Simulation summary

orthorhombic LiCl·H2O (space group Pmma, No. 51) / r²SCAN+rVV10 / magnetic moment: 0.00 μB/atom